Simulation summary

When Pb2MgAs2 [C2/m] is calculated with HSE12s, the electronic density of states near the Fermi level (within about 0.4 eV) is 0.173 states/eV per atom.